DFT results

Task: estimate the r²SCAN result for Pd7Zn in No. 225.
Answer: electron-phonon coupling strength λ 0.306 and electron mean free path (EMFP) at 300 K 7.916 nm

Task: estimate the r²SCAN result for CoPtAl2 in Pmc21.
Answer: electron-phonon coupling strength λ 0.333 and electron mean free path (EMFP) at 300 K 7.092 nm

Task: estimate the r²SCAN result for orthorhombic NiGe (+3% strain applied along the [010] axis).
Answer: electron-phonon coupling strength λ 0.215 and electron mean free path (EMFP) at 300 K 13.30 nm

Task: estimate the r²SCAN result for Mo4Pt3Rh in No. 35.
Answer: electron-phonon coupling strength λ 0.350 and electron mean free path (EMFP) at 300 K 8.861 nm

Task: estimate the r²SCAN result for TaRuRhNi in No. 47.
Answer: electron-phonon coupling strength λ 0.317 and electron mean free path (EMFP) at 300 K 7.499 nm

Q: What does GGA-PBEsol give for Ti2VAl2 in No. 38?
A: The electron-phonon coupling strength λ is 0.436 and the electron mean free path (EMFP) at 300 K is 3.282 nm.

Q: What does GGA-PBEsol give for Pt3Zn in No. 65?
A: The electron-phonon coupling strength λ is 0.273 and the electron mean free path (EMFP) at 300 K is 10.98 nm.

Q: What does r²SCAN give for CuAl7 in Cmmm?
A: The electron-phonon coupling strength λ is 0.411 and the electron mean free path (EMFP) at 300 K is 15.38 nm.

Task: estimate the GGA-PBEsol result for ZrCuZn2 in No. 216 (using the ZrAuZn2 cell parameters) (remark: doubtful).
Answer: electron-phonon coupling strength λ 0.546

Q: What does r²SCAN give for Ti2CSi in No. 44 (remark: doubtful: the cells may differ in a second way, such as a distortion that only some of them made, so their differences needn't come from the stated change)?
A: The electron-phonon coupling strength λ is 1.086 and the electron mean free path (EMFP) at 300 K is 1.775 nm.

Q: What does r²SCAN give for TaSi2 in No. 63?
A: The electron-phonon coupling strength λ is 0.597 and the electron mean free path (EMFP) at 300 K is 4.533 nm.

Q: What does r²SCAN give for ZrNbMoCu in No. 216 (using the ZrNbMoIr cell parameters)?
A: The electron-phonon coupling strength λ is 0.610 and the electron mean free path (EMFP) at 300 K is 3.385 nm.